DFT results

| compound | space group | case | functional | DOS near EF (about ±0.4 eV) [states/eV per atom] |
|---|---|---|---|---|
| trigonal Zn6Au3Ca2 | P31m | - | optB88-vdW | 0.404 |
| tetragonal Ga3BaSi | I4mm | neutral gallium vacancy (VGa) (5-fold site), 45-atom cell | HSE12s | 0.241 |